DFT results

Au4Cu (space group C2/m, no. 12), neutral H at an interstitial site (H(i)), 30 atoms per supercell by DFT-LDA => mean density of states in a window of roughly ±0.4 eV centred on EF 0.272 states/eV per atom
La5Co2Ge (space group Fmmm, no. 69), neutral vacancy on the La sublattice (V(La)) (14-fold site), 32 atoms per supercell by HSE => mean density of states in a window of roughly ±0.4 eV centred on EF 0.716 states/eV per atom
In3AlN3P (space group P3m1), O substituting for N (next to 1 Al), 1 in 12 by HSE => mean density of states in a window of roughly ±0.4 eV centred on EF 0.067 states/eV per atom
BaAgZn2 (space group R-3m, no. 166), neutral N at an interstitial site (N(i)), 32 atoms per supercell by WC => mean density of states in a window of roughly ±0.4 eV centred on EF 0.534 states/eV per atom
Mg6IrPd2 (space group P-3m1, no. 164), neutral vacancy on the Mg sublattice (V(Mg)) (next to 1 Ir, 3 Mg and 3 Pd), 36 atoms per supercell by GGA-PBEsol => mean density of states in a window of roughly ±0.4 eV centred on EF 0.397 states/eV per atom
Ge3Si2C (space group P3m1, no. 156), neutral vacancy on the C sublattice (V(C)), 24 atoms per supercell by HSE => mean density of states in a window of roughly ±0.4 eV centred on EF 0.133 states/eV per atom
Nb2WAlC2 (space group P63mc, no. 186) by GGA-PBEsol => mean density of states in a window of roughly ±0.4 eV centred on EF 0.393 states/eV per atom
HfNiCuIn (space group P-3m1, no. 164) by WC => mean density of states in a window of roughly ±0.4 eV centred on EF 0.533 states/eV per atom
Ba8IrO2 (space group P-1) by optB88-vdW => mean density of states in a window of roughly ±0.4 eV centred on EF 0.779 states/eV per atom
Ir2AuTe4 (space group Fd-3m, no. 227) by HSE => mean density of states in a window of roughly ±0.4 eV centred on EF 0.317 states/eV per atom
MnNi2Al4 (space group R-3m, no. 166) by r²SCAN => mean density of states in a window of roughly ±0.4 eV centred on EF 0.448 states/eV per atom, spin polarization near the Fermi level -29.47 %, highest spin moment of any atom 3.030 Bohr magnetons
Y2CuAl7 (space group P4mm, no. 99), neutral Al on the Y site (Al(Y)) (next to 16 Al), 30 atoms per supercell by GGA-PBEsol => mean density of states in a window of roughly ±0.4 eV centred on EF 0.349 states/eV per atom
HfTi5Nb2N8 (space group I4/mmm, no. 139), Fe on the Ti site (Fe(Ti)) (site 1 of 2), Fe doping level: 20% by AM05 => mean density of states in a window of roughly ±0.4 eV centred on EF 0.432 states/eV per atom, spin polarization near the Fermi level -2.46 %, total spin moment per cell 2.844 Bohr magnetons, highest spin moment of any atom 2.659 Bohr magnetons
L12 Ni3Sn (space group Pm-3m, no. 221), Ti on the Sn site (Ti(Sn)), Ti doping level: 25% by GGA-PBEsol => mean density of states in a window of roughly ±0.4 eV centred on EF 0.745 states/eV per atom
Sc6CrTe2 (space group P-62m, no. 189) by DFT-LDA => mean density of states in a window of roughly ±0.4 eV centred on EF 0.832 states/eV per atom
Ti2VCN2 (space group I4mm), neutral V vacancy, 30-atom cell by vdW-DF-cx => mean density of states in a window of roughly ±0.4 eV centred on EF 0.342 states/eV per atom